DFT results

| compound | space group | system | method | remark | result |
|---|---|---|---|---|---|
| the third transition state in the aqueous cleavage of the Si-N bond of Si(NH2)F2-NHSiH3 (a cluster model of silicon nitride) by H3PO4 with H3O⁺ | - | 3 further explicit waters, etchant at 1 mol/L, its parts already together, associative path; at this point: Si-O forms | ωB97M-V/SMD//B3LYP-D4 | - | Si-N Wiberg bond order (bond to the leaving group) 0.52; intrinsic atomic orbital charge on the central Si 1.95 e; intrinsic atomic orbital charge on the leaving N -0.94 e; Si-O Wiberg bond order (forming bond) 0.05 |
| amorphous InGaO_x (In/Ga = 3/1) | - | O atom (neighbours In at 2.09 Å (which has 5 O), In at 2.15 Å (6 O), In at 2.15 Å (6 O); 3.99 Å from the defect) at interstitial H (charge -1; as H on metal; nearest metals Ga at 1.6 Å, Ga at 2.9 Å, In at 2.9 Å, In at 3.0 Å and Ga at 3.2 Å) | LAK ΔSCF on r2SCAN geometries | not checked against measurements; a learned potential made the glass; usually not the lowest form at this charge; without the cell's charged background, about 0.2 eV higher per unit of positive charge | core-level O 1s binding-energy shift (relative to its element's mean in the defect-free film) -0.52 eV |
| β-Si₃N₄ | - | Sr_Si, orientationally averaged, -2 charge state, Sr displaced on relaxation into an interstitial–vacancy-like pair, without phonon–carrier scattering | r2SCAN + T-matrix and Boltzmann transport | this method missed its lab check on dopants that give free carriers; the defect's scattering is probably a little low; this method makes the pure crystal's conductivity far too high | lattice thermal conductivity at 300 K (1e17 defects/cm³) 204 W/(m K); lattice thermal conductivity at 300 K (1e18 defects/cm³) 194 W/(m K); lattice thermal conductivity at 300 K (1e19 defects/cm³) 147 W/(m K); lattice thermal conductivity at 300 K (1e20 defects/cm³) 62.6 W/(m K) |
| gas-phase oxidative addition MoHCp(CO)2 + CH3OH → MoH2(CH3O)Cp(CO)2 | - | - | ωB97M-V//ωB97X-D3(BJ) | this method missed its lab check on activation energies | activation enthalpy at 298 K (from separated reactants, singlet path) 16.1 kJ/mol |
| O vacancy with added H and F near the interface of HfO2/SiO2 on Si0.75Ge0.25(001) strained to Si | - | a-SiO₂ region, distance d = 0.1 Å from interface 1, SiO₂ on the top Si₀.₇₅Ge₀.₂₅(001) face | DFT-HSE06 | one site in one model; not checked against measurements | passivation reaction energy (negative if exothermic) exchanging atoms with H2 molecules and F2 molecules (Fermi level at mid-gap of Si0.75Ge0.25) -4.04 eV; passivation reaction energy (negative if exothermic) from HF (Fermi level at mid-gap of Si0.75Ge0.25) -1.14 eV |
| interstitial F in amorphous In-Ga-Zn-O with an In:Ga:Zn atomic ratio of 3:2:1 | - | - | HISS | a learned potential made the glass; not checked against measurements; a lower hop is often missed; one hop doesn't show how mobile it is | standard deviation over sites of the lowest single-hop barrier (charge -1, F moves to another place) 0.37 eV |
| tetragonal rutile SnO₂ | - | Ta_Sn-Zn_Sn pair, charge +1, spin 1, about C1 symmetry, nucleus: Sn with 6 O at 2.01 to 2.15 Å, 2.15 Å from the atom with the most spin, mean of 2 alike | DD-PBE0 on HSE06 geometries | the isotropic part lacks core polarization | isotropic ¹¹⁹Sn hyperfine coupling a 68.8 MHz; axial ¹¹⁹Sn hyperfine coupling b (A∥ = a + 2b) 2.89 MHz |
| anatase TiO2 | I41/amd | Y on Ti's site next to Y on Ti's site, charge -1, spin 1/2, about C1 symmetry, nucleus: Y with 6 O at 2.10 to 2.28 Å, part of the defect, 4.64 Å from the atom with the most spin | PBEsol on HSE06 geometries | - | net spin on the atom (in its Voronoi cell) 0.000 electrons |
| unmodified TiN (100) surface | - | ordered monolayer of the alkyne C8H6 (R-C≡CH → RCC* + ½ H2, R = phenyl), 3.74 × 10¹⁴ molecules/cm², 1 per cell | rev-vdW-DF2 | this kind of calculation missed its lab check; such changes were mostly too negative | change in work function on coating 1.00 eV |
| reaction Co(iPr-dad)2* → Co(iPr-dad)* + iPr-dad* on Co/Si-terminated CoSi(100) precovered with 20.5 Co per nm² | - | 1.56 nm² cell, iPr-dad: 1,4-diisopropyl-1,4-diazabutadiene | RPBE//rev-vdW-DF2 | the barrier may be far too high, as the path may not begin at the reactant's lowest pose; the surface itself rearranges; may include the slab's own magnetism; DFT didn't follow the whole path | energy of the transition state relative to the gas-phase reactant 2.16 eV |
| amorphous InZnO_x (In/Zn = 1/3) | - | In atom (bonded to 6 O and 1 H; to 6 O without the defect; 2.09 Å from the defect) at an O vacancy with one H 4.1 Å away (charge -1; as H on metal; the missing O was bonded to 1 In and 3 Zn; the metals nearest to the vacant site are In at 1.4 Å, Zn at 1.8 Å, Zn at 2.1 Å, Zn at 2.7 Å and Zn at 3.3 Å) | DFT-r2SCAN | such values missed their lab check, which had only other elements; a learned potential made the glass; it may ionize in a larger cell; metals trap two of the electrons, and in HSE06 such forms are almost never as stable as charge +1 | quadrupole coupling C_Q of ¹¹⁵In 112 MHz; field-gradient asymmetry η 0.85 |
| single Al adatom at a close-packed step on vicinal W(110) | - | - | transition-state theory on PBEsol with r2SCAN+rVV10's prefactor | the same calculation in r2SCAN+rVV10 missed its lab check on barriers | rate per path of descending the step by a hop (25 °C) 0.0010 s⁻¹; rate per path of descending the step by a hop (100 °C) 1.5 s⁻¹; rate per path of descending the step by a hop (250 °C) 6300 s⁻¹; rate per path of descending the step by a hop (400 °C) 650000 s⁻¹ |
| 4H-SiC | - | Si-site vanadium next to interstitial H, 4H polytype, charge +2, on the Si site with 4 C at 1.88 to 1.89 Å, atom: Si with 4 C at 1.84 to 1.97 Å and 1 V at 2.52 Å, 2.5 Å from the defect | PBEsol ΔSCF on r2SCAN geometries | such values missed their lab check; the frozen core may make Si's shifts 10 to 20% too large | core-level Si 2p binding-energy shift (relative to the same site in the perfect crystal) 1.10 eV; core-level Si 2p binding-energy shift (relative to the mean over Si's sites in the perfect crystal) 1.12 eV |
| Mo2C | Pbcn | Mn migration by the vacancy mechanism, on Mo's site, paired with a vacancy of Mo, axes a < c < b | optB86b-vdW on r2SCAN geometries | not checked against measurements; a lower path may be missing; activation energies built on it missed their lab check | migration barrier (along [100]) 2.65 eV; upper bound on the migration barrier (within the (010) plane) 2.75 eV; upper bound on the migration barrier (in all three dimensions) 2.75 eV; top of the highest hop in which the guest moves (above the lowest guest-vacancy pair) 1.97 eV |
| reactant complex (RC) for the abstraction Nb(CH₃)₃Cl₂(g) + OH(g) → Nb(CH₂)(CH₃)₂Cl₂(g) + H₂O(g) | - | spin doublet | PBE0-D3(BJ)//ωB97X-D3(BJ) | not checked against measurements | enthalpy at 298 K relative to the separated reactants -58.2 kJ/mol |
| zb-ZnO:Li,B with Li on 8.33% and B on 8.33% of cation sites | - | σ = 0, single SQS configuration, Zn₄₀Li₄B₄O₄₈ | r2SCAN+rVV10 | - | mean Bader charge of Zn 1.28 e; mean Bader charge of B 2.42 e; mean Bader charge of Li 0.89 e; mean Bader charge of O -1.34 e |
| bare monoclinic HfO2(001) | - | O atom (bonded to Ru) of intact adsorbed RuO4, coverage 0.95 per nm² | r2SCAN on r2SCAN+rVV10 geometries | the surface is metastable, as it has a lower form; a bond of the surface opens; less sure, as electrons probably drifted into a level that the hole pulls down | Bader charge of O (with the core hole, counting its charge) -0.34 e; adsorbate's gain of Bader electrons with the core hole (which overstates the charge transfer) 0.55 |
| bare β-Ga₂O₃ (010) surface | - | C atom (in C4H10Al; bonded to 2 H, C and Al) of reacted AlEt3 (split into C4H10Al (on Ga and O) and C2H5 (on Ga)), adsorbed at an areal density of 0.73/nm² | r2SCAN ΔSCF on r2SCAN+rVV10 geometries | its lab check passed, but had no case like this; the surface is metastable, as it has a lower form; other products may be lower | core-level C 1s binding energy (from the vacuum level of the adsorbate-free surface, calibrated to one measured line) 289.43 eV |
| HCOOH adsorbed on Rh(111) precovered with 3.0 CH2CHCH2 per nm² | - | 1.01 nm² cell | r2SCAN+rVV10//rev-vdW-DF2 | the same calculation in rev-vdW-DF2 missed its lab check on clean surfaces; the slab's lower magnetic state isn't used | adsorption energy (negative if bound) -0.82 eV |
| Ti–O cleavage reaction Ti(OSiH₃)₂(OH)–OSiH₃ + H₂O₂ in water (titanium silicate cluster model, O–O bond unbroken) | - | 1 M etchant, 3 more waters treated explicitly, bond from the metal to the incoming group forms first | LC-ωPBE-D3(BJ)/SMD//B3LYP-D4 | this method missed its lab check; in ωB97M-V/SMD it lies below a neighboring minimum, so is no barrier from that side; includes the metal's uptake of water; the metal may hold too few waters; forms with a further bridge, which can be much lower, were left out | Gibbs energy of the fourth transition state relative to the separated reactants (H transfer, 25 °C) 7.4 kJ/mol |
| amorphous InGaO_x (In/Ga = 2/1) | - | O atom (neighbours Ga at 2.07 Å (which has 6 O), In at 2.11 Å (6 O), In at 2.14 Å (6 O), In at 2.42 Å (7 O); 3.67 Å from the defect) at an O vacancy (charge +2; the missing O was bonded to 2 In and 2 Ga; nearest metals In at 1.8 Å, Ga at 2.1 Å, In at 2.2 Å, Ga at 2.6 Å and Ga at 3.4 Å), spectrum broadened by 1 eV, photon energies calibrated using the experimental ZnO peak | LAK with a full core hole on r2SCAN geometries | not checked against measurements; a learned potential made the glass; includes a lasting rearrangement of the glass | peak cross-section of the O K-edge absorption (1st of 2 peaks) 1.08 Mb; peak cross-section of the O K-edge absorption (2nd of 2 peaks) 0.84 Mb |
| Sc₂O₃ with an amorphous structure | - | one triplet O2 molecule, at the migration bottleneck of one glass model, centred 1.57 Å from the nearest atom before gas insertion, tightest contact 2.22 Å from guest O to host Sc | PBE0-D3(BJ) on r2SCAN+rVV10 geometries | not checked against measurements; a learned potential made the glass; bonds of the glass change; the search can miss sites where the gas takes an electron or reacts; for the intact gas, which may also react with the glass; what the saddle joins is unconfirmed; the gas is partly an ion, which semilocal DFT favours; some of the gas's spin passes to the glass; a lower path may be missing; the top is approximate, as no saddle converged | barrier to permeation (highest point of the easiest path through the glass, relative to the free gas) 4.23 eV; barrier to diffusion (highest point of the easiest path through the glass, relative to the lowest site) 2.08 eV |
| substrate-free Hf₀.₅Zr₀.₅O₂ film with a thickness of 6 cation layers, cut parallel to the (010) plane of the polar Pca21 crystal | - | polarization along the c axis, alternating Hf/Zr layers, coverage of 3 H₂O per 27 Å² on each surface | LDA on r2SCAN+rVV10 geometries | not checked against measurements; some molecules are loosely bound and turn easily; sensitive to the arrangement of H | magnitude of the difference between its faces' vacuum levels 0.06 eV |
| hexagonal Ti₃SiC₂ | P6₃/mmc, No. 194 | single additional Sb atom, in a Si site, the original Si pushed off it | DFT-r2SCAN | - | Bader charge of Sb -0.94 e; magnetic moment of Sb 0 μB; relaxation volume 16.4 Å³; shortest Sb-Ti distance 2.74 Å; shortest Sb-Si distance 3.13 Å |
| Cl–Ge(100)(2×1) with one Ge–Cl bond per dimer atom | - | Ru atom (in O4Ru; bonded to 4 O) of reacted RuO4 (inserted into a surface bond), adsorbed at an areal density of 0.78/nm² | HSE06 ΔSCF on r2SCAN+rVV10 geometries | not checked against measurements; other products may be lower; less sure, as electrons probably drifted into a level that the hole pulls down; less sure for a transition metal in a compound | core-level Ru 3d5/2 binding-energy shift (relative to Ru bonded to 4 O in gaseous RuO4) -7.45 eV |
| CH₃C(CH₂)CH₂* on Hf/N-terminated HfN(100) | - | - | rev-vdW-DF2 | - | net Bader charge on the adsorbate -0.67 e; work function change on adsorption (one adsorbate per 1.03 nm²) 0.04 eV; highest harmonic wavenumber of the adsorbate 3060 cm-1 |
| V_Ga near the interface of SiO₂ on the polar faces of GaN | - | 5.9 Å into GaN from interface 1, Ga-polarity (0001) face of GaN touching SiO₂, 4 bonds to N | DFT-r2SCAN | one site in one model; the defect moves or rebonds away from this site; the same calculation in HSE06 missed its lab check | transition level above valence band of GaN (+2/0) 0.04 eV |
| diffusion of the pair of substitutional Sb and a vacancy on Si sites along the coincidence interface of tetragonal MoSi2(110) with N-terminated TiN(111) | - | 4:9 surface unit cells, twist angle 0.1°, in-plane strain in TiN of 0.9% and 0.6% | DFT-r2SCAN | this method missed its lab check; an idealized interface | migration barrier (along [-111]) 2.36 eV; migration barrier (in the plane, perpendicular to [-111]) 2.36 eV; migration barrier in the easiest direction minus the bulk's 1.39 eV; migration barrier in the easiest direction minus the bulk's, plus the segregation energy -0.44 eV |
| glassy In₂O₃ | - | In atom (bonded to 6 O; 3.94 Å from the defect) at an O vacancy (charge 0; the missing O was bonded to 3 In; nearest metals In at 1.8 Å, In at 2.0 Å, In at 2.6 Å, In at 3.5 Å and In at 3.8 Å) | DFT-r2SCAN | such values missed their lab check, which had only other elements; a learned potential made the glass; the structure isn't a minimum in HSE06 | quadrupole coupling C_Q of ¹¹⁵In 169 MHz; field-gradient asymmetry η 0.81 |
| clean m-ZrO₂ (001) surface | - | etch step *ZrBr2 + HBr(g) → *ZrBr2-Br + H (on 1 O), where Br is shared with Zr (HBr splitting its H-Br bond; once the site has reacted with 2 HBr), cell area 1.07 nm² | r2SCAN+rVV10 | other bonds change too; the product isn't quite the equation's; the surface is metastable, as it has a lower form | zero-point correction to the reaction energy (from the separated reactants to the product) 0.15 eV |
| clean GaP(110) | - | reaction In(CH3)3(g) → In(CH3)2* + CH3* (dissociative adsorption; In(CH3)2 goes to the P atom and CH3 to the Ga atom) at two bonded surface atoms (bare Ga and bare P), 1.25 nm² cell | r2SCAN+rVV10 | - | change in the cell's outward dipole (with the products adsorbed, from the surface before the step) 0.42 e Å |
| SiCl₄* on Ni/Si-terminated NiSi(111) bearing 1.9 pre-adsorbed 1-dimethylamino-2-propoxide (dmap) ligands per nm² | - | 1.54 nm² cell, dmap: 1-dimethylamino-2-propoxide | optB88-vdW//rev-vdW-DF2 | the same calculation in rev-vdW-DF2 missed its lab check on clean surfaces; the layer has a lower arrangement that the search missed | adsorption energy (negative if bound) -0.64 eV |